Computed values

crystal & space group & functional & result \\
\hline
TaNb2Si2 & P4/mbm & r2SCAN & stiffness matrix element C$_{11}$ 382 GPa; stiffness matrix element C$_{12}$ 146 GPa; stiffness matrix element C$_{13}$ 131 GPa; stiffness matrix element C$_{33}$ 322 GPa; stiffness matrix element C$_{44}$ 142 GPa; stiffness matrix element C$_{66}$ 130 GPa \\
Ni6RhPd & P4/mmm & r2SCAN & stiffness matrix element C$_{11}$ 298 GPa; stiffness matrix element C$_{12}$ 169 GPa; stiffness matrix element C$_{13}$ 170 GPa; stiffness matrix element C$_{33}$ 299 GPa; stiffness matrix element C$_{44}$ 133 GPa; stiffness matrix element C$_{66}$ 135 GPa \\
VSc$_{2}$ZnO$_{6}$ & P1 & r²SCAN+U & stiffness matrix element C$_{45}$ 6.1 GPa; stiffness matrix element C$_{46}$ 1.3 GPa; stiffness matrix element C$_{56}$ -13.1 GPa \\
TmSeO$_{3}$F & P2$_{1}$/c & r2SCAN & stiffness matrix element C$_{11}$ 234 GPa; stiffness matrix element C$_{12}$ 37.8 GPa; stiffness matrix element C$_{13}$ 33.4 GPa; stiffness matrix element C$_{22}$ 127 GPa; stiffness matrix element C$_{23}$ 37.0 GPa; stiffness matrix element C$_{33}$ 146 GPa \\
Cd$_{2}$Ge$_{2}$AsP$_{3}$ & C2 & r2SCAN & stiffness matrix element C$_{11}$ 117 GPa; stiffness matrix element C$_{12}$ 54.4 GPa; stiffness matrix element C$_{13}$ 37.2 GPa; stiffness matrix element C$_{22}$ 106 GPa; stiffness matrix element C$_{23}$ 52.7 GPa; stiffness matrix element C$_{33}$ 123 GPa \\
V$_{2}$SrSbO$_{8}$ & C2/m & r²SCAN+U & stiffness matrix element C$_{44}$ 47.2 GPa; stiffness matrix element C$_{55}$ 30.8 GPa; stiffness matrix element C$_{66}$ 27.0 GPa; stiffness matrix element C$_{15}$ -22.5 GPa; stiffness matrix element C$_{25}$ -12.8 GPa; stiffness matrix element C$_{35}$ -9.1 GPa \\
Ba$_{2}$SiO$_{4}$ & Pnma & r2SCAN & stiffness matrix element C$_{11}$ 67.6 GPa; stiffness matrix element C$_{12}$ 55.9 GPa; stiffness matrix element C$_{13}$ 54.4 GPa; stiffness matrix element C$_{22}$ 101 GPa; stiffness matrix element C$_{23}$ 56.1 GPa; stiffness matrix element C$_{33}$ 97.5 GPa \\
NiBa & R-3m & r²SCAN+rVV10 & stiffness matrix element C$_{11}$ 53.7 GPa; stiffness matrix element C$_{12}$ 21.3 GPa; stiffness matrix element C$_{13}$ 6.3 GPa; stiffness matrix element C$_{33}$ 32.0 GPa; stiffness matrix element C$_{44}$ 0.6 GPa; stiffness matrix element C$_{14}$ 0.5 GPa \\
V$_{3}$SnO$_{8}$ & Cm & r²SCAN+U & stiffness matrix element C$_{11}$ 278 GPa; stiffness matrix element C$_{12}$ 102 GPa; stiffness matrix element C$_{13}$ 100 GPa; stiffness matrix element C$_{22}$ 302 GPa; stiffness matrix element C$_{23}$ 97.7 GPa; stiffness matrix element C$_{33}$ 295 GPa \\
WTi$_{3}$B$_{4}$ & Pm & r2SCAN & stiffness matrix element C$_{46}$ 6.2 GPa \\
ZnInAlSe4 & I-4 & r²SCAN+rVV10 & stiffness matrix element C$_{16}$ 1.5 GPa \\
SrFeP$_{2}$O$_{8}$ & P-1 & r²SCAN+U & stiffness matrix element C$_{11}$ 88.7 GPa; stiffness matrix element C$_{12}$ 26.5 GPa; stiffness matrix element C$_{13}$ 52.8 GPa; stiffness matrix element C$_{22}$ 72.9 GPa; stiffness matrix element C$_{23}$ 30.2 GPa; stiffness matrix element C$_{33}$ 116 GPa \\
CoNi8Cu2 & C2/m & r2SCAN & stiffness matrix element C$_{11}$ 358 GPa; stiffness matrix element C$_{12}$ 168 GPa; stiffness matrix element C$_{13}$ 103 GPa; stiffness matrix element C$_{22}$ 279 GPa; stiffness matrix element C$_{23}$ 168 GPa; stiffness matrix element C$_{33}$ 354 GPa \\
C10H22O4 & P21/c & r²SCAN+rVV10 & stiffness matrix element C$_{44}$ 11.8 GPa; stiffness matrix element C$_{55}$ 9.8 GPa; stiffness matrix element C$_{66}$ 3.6 GPa; stiffness matrix element C$_{15}$ 3.4 GPa; stiffness matrix element C$_{25}$ -2.6 GPa; stiffness matrix element C$_{35}$ -2.2 GPa \\
Bi$_{2}$MgY & P4/nmm & r²SCAN+rVV10 & stiffness matrix element C$_{11}$ 89.9 GPa; stiffness matrix element C$_{12}$ 43.1 GPa; stiffness matrix element C$_{13}$ 31.5 GPa; stiffness matrix element C$_{33}$ 87.5 GPa; stiffness matrix element C$_{44}$ 22.4 GPa; stiffness matrix element C$_{66}$ 39.9 GPa \\
Au5In & Cmmm & r2SCAN & stiffness matrix element C$_{11}$ 153 GPa; stiffness matrix element C$_{12}$ 127 GPa; stiffness matrix element C$_{13}$ 128 GPa; stiffness matrix element C$_{22}$ 151 GPa; stiffness matrix element C$_{23}$ 133 GPa; stiffness matrix element C$_{33}$ 153 GPa \\
Bi$_{2}$Rh$_{2}$Ba & P2$_{1}$/m & r²SCAN+rVV10 & stiffness matrix element C$_{46}$ -8.0 GPa \\
C$_{14}$H$_{14}$ClN & P-1 & r²SCAN+rVV10 & stiffness matrix element C$_{24}$ 1.3 GPa; stiffness matrix element C$_{25}$ -0.2 GPa; stiffness matrix element C$_{26}$ -3.0 GPa; stiffness matrix element C$_{34}$ -2.8 GPa; stiffness matrix element C$_{35}$ 4.2 GPa; stiffness matrix element C$_{36}$ -1.3 GPa \\
Ca2Ag3AuGa4 & P-4m2 & r2SCAN & stiffness matrix element C$_{11}$ 87.9 GPa; stiffness matrix element C$_{12}$ 50.0 GPa; stiffness matrix element C$_{13}$ 67.2 GPa; stiffness matrix element C$_{33}$ 104 GPa; stiffness matrix element C$_{44}$ 23.0 GPa; stiffness matrix element C$_{66}$ 22.3 GPa \\
In2O(AsO4) & P-1 & r2SCAN & stiffness matrix element C$_{11}$ 162 GPa; stiffness matrix element C$_{12}$ 60.0 GPa; stiffness matrix element C$_{13}$ 55.4 GPa; stiffness matrix element C$_{22}$ 199 GPa; stiffness matrix element C$_{23}$ 59.9 GPa; stiffness matrix element C$_{33}$ 135 GPa \\
In12GeBi3 & P4/mmm & r2SCAN & stiffness matrix element C$_{11}$ 51.3 GPa; stiffness matrix element C$_{12}$ 43.3 GPa; stiffness matrix element C$_{13}$ 36.0 GPa; stiffness matrix element C$_{33}$ 51.0 GPa; stiffness matrix element C$_{44}$ 7.0 GPa; stiffness matrix element C$_{66}$ 2.5 GPa \\
Ti$_{2}$Sr$_{2}$Sb$_{2}$OF$_{2}$ & I4/mmm & r2SCAN & stiffness matrix element C$_{11}$ 150 GPa; stiffness matrix element C$_{12}$ 58.2 GPa; stiffness matrix element C$_{13}$ 44.5 GPa; stiffness matrix element C$_{33}$ 84.3 GPa; stiffness matrix element C$_{44}$ 47.2 GPa; stiffness matrix element C$_{66}$ 53.4 GPa \\
Zn$_{13}$Na & Fm-3c & r2SCAN & stiffness matrix element C$_{11}$ 175 GPa; stiffness matrix element C$_{12}$ 31.9 GPa; stiffness matrix element C$_{44}$ 49.1 GPa \\
AlPbCa$_{2}$F$_{9}$ & P-1 & r²SCAN+rVV10 & stiffness matrix element C$_{44}$ 27.3 GPa; stiffness matrix element C$_{55}$ 27.2 GPa; stiffness matrix element C$_{66}$ 41.1 GPa; stiffness matrix element C$_{14}$ -3.2 GPa; stiffness matrix element C$_{15}$ -4.4 GPa; stiffness matrix element C$_{16}$ 8.4 GPa \\